Calculated properties

## wurtzite AlN with Sr on 8.33% of the cation sites and Si on 8.33% of the cation sites, stress-free, one quasi-random Al40Sr4Si4N48 cell, lowest unconstrained path found for polarization reversal in 48 formula units
GGA-PBEsol results
remark: not checked against measurements
ferroelectric switching energy barrier: 75.1 meV per formula unit